{"formula": "HoFe2Al", "sg": "Pmma", "xc": "DFT (r2SCAN)", "remark": "4f moments left out; the magnetic order is undecided", "maximum local magnetic moment [μ_B]": 2.47, "net magnetization [T]": 0.72, "absolute spin polarisation at the Fermi level [%]": 11, "energy of the lowest non-ferromagnetic order relative to the ferromagnetic state [meV per magnetic atom]": 3}
{"formula": "Co3AuSb12", "sg": "R-3", "xc": "r²SCAN+rVV10", "remark": "the magnetic order is undecided", "maximum local magnetic moment [μ_B]": 0.39, "net magnetization [T]": 0.03, "absolute spin polarisation at the Fermi level [%]": 9, "energy of the lowest non-ferromagnetic order relative to the ferromagnetic state [meV per magnetic atom]": 3}